Calculated properties

kotulskite (PdTe) (P63/mmc), W substituting for Pd, 1 in 16 | r²SCAN | lattice constant a 4.187 Å | lattice constant c 5.743 Å | mean distance from the doped site to its 8 nearest neighbours 2.797 Å | change in volume per atom 0.324 %
stannite Cu2CdSnS4, Cr(Cd) center, substitution level 1/4 | r²SCAN | lattice constant a 5.589 Å | lattice constant c 10.73 Å | mean distance from the doped site to its 4 nearest neighbours 2.407 Å | change in volume per atom -1.244 %
Ta2WMoSe8 (P3m1) | r²SCAN+D3(BJ) | lattice constant a 3.374 Å | lattice constant c 25.92 Å
B2 RhAl (Pm-3m), Sc substituting for Rh, 1 in 16 | r²SCAN | lattice constant a 3.002 Å | mean distance from the doped site to its 8 nearest neighbours 2.726 Å | change in volume per atom 2.447 %
Sn4PtS10 (P-3m1) | r²SCAN+D3(BJ) | lattice constant a 3.634 Å | lattice constant c 28.98 Å
SnGe6Se3Te4 (Cm), In(Sn) center, substitution level 1/4 | PBEsol | lattice constant a 7.254 Å | lattice constant b 4.084 Å | lattice constant c 23.65 Å | mean distance from the doped site to its 6 nearest neighbours 3.030 Å | change in volume per atom -0.460 %
BaPd2Al (R-3m) | r²SCAN | lattice constant a 4.381 Å | lattice constant c 17.15 Å
YSc4 (C2/m) | r²SCAN | lattice constant a 10.54 Å | lattice constant b 4.779 Å | lattice constant c 7.456 Å
LaPdGa (P-62m) | r²SCAN | lattice constant a 7.302 Å | lattice constant c 4.230 Å | density 8.036 g/cm³ | mean distance to the nearest neighbour 2.854 Å | shortest distance between two atoms 2.687 Å
Cr2Pd9Zn (P4/mmm) | PBEsol (remark: not the ground state) | lattice constant a 3.834 Å | lattice constant c 11.54 Å
YNi2SiP (I4mm) | r²SCAN | lattice constant a 3.885 Å | lattice constant c 9.460 Å
WMo3S2Te6 (Pm) | r²SCAN+D3(BJ) | lattice constant a 6.197 Å | lattice constant b 3.393 Å | lattice constant c 13.63 Å
Pb2AsI (R3m), P(As) center, substitution level 1/7 | r²SCAN | lattice constant a 4.363 Å | lattice constant c 24.54 Å | mean distance from the doped site to its 6 nearest neighbours 2.921 Å | change in volume per atom -0.638 %
monoclinic ZrO2, Ge(O) center (3-fold site), substitution level 1/16 | HSE06 | lattice constant a 5.224 Å | lattice constant b 5.314 Å | lattice constant c 5.328 Å | mean distance from the doped site to its 3 nearest neighbours 2.354 Å | change in volume per atom 3.582 %
Cu2GaBSe4 (Ama2) | r²SCAN | lattice constant a 7.682 Å | lattice constant b 7.704 Å | lattice constant c 10.50 Å | density 5.596 g/cm³ | mean distance to the nearest neighbour 2.196 Å | mean distance from Se to its nearest neighbour 2.108 Å
brownmillerite Sr2In2O5 (Ima2), K(Sr) center, x_K = 25% | r²SCAN | lattice constant a 15.86 Å | lattice constant b 6.204 Å | lattice constant c 5.743 Å | mean distance from the doped site to its 7 nearest neighbours 2.798 Å | change in volume per atom 0.611 %
TiMoAlN (P63mc), W(Mo) center, substitution level 1/8 | r²SCAN | lattice constant a 2.958 Å | lattice constant c 13.64 Å | mean distance from the doped site to its 3 nearest neighbours 2.107 Å | change in volume per atom -0.099 %
Ca2Zn3Ge (Pmc21) | r²SCAN | lattice constant a 4.398 Å | lattice constant b 7.740 Å | lattice constant c 7.207 Å | density 4.723 g/cm³ | mean distance to the nearest neighbour 2.738 Å | shortest distance between two atoms 2.564 Å
BeZn3Te4 (P3m1) | r²SCAN | lattice constant a 4.234 Å | lattice constant c 13.98 Å
Al2B5N5As2 (R3m) | r²SCAN+rVV10 | lattice constant a 2.791 Å | lattice constant c 59.14 Å
Cs3H5Zn (I4/mcm), boron-for-zinc substitution, 1 out of 4 | r²SCAN | lattice constant a 8.237 Å | lattice constant c 12.21 Å | mean distance from the doped site to its 4 nearest neighbours 1.237 Å | change in volume per atom -0.269 %
ordered GaP0.5Sb0.5 (P1) | r²SCAN | lattice constant a 4.092 Å | lattice constant b 7.108 Å | lattice constant c 10.79 Å
InGaNAs (P3m1) | r²SCAN | lattice constant a 3.766 Å | lattice constant c 6.181 Å | density 5.980 g/cm³ | mean distance to the nearest neighbour 2.137 Å | shortest distance between two atoms 1.954 Å
CrCo8 (I4/mmm) | r²SCAN (remark: doubtful: the cells may be in different spin or electronic states, so their differences needn't come from the stated change) | lattice constant a 7.528 Å | lattice constant c 3.547 Å